First-principles data

With vdW-DF2, we obtain for the (11-20) surface of InAl3P2Sb2 (space group R3m) (10.5 Å film) an electron affinity (EA) of 4.39 eV. Calculations on a sheet of BiSb3Se4Te2 (space group Cm) (1 layer) with r2SCAN+rVV10 (remark: doubtful: it includes the strain energy of another functional's geometry) yield an E_f of -0.18 eV/atom.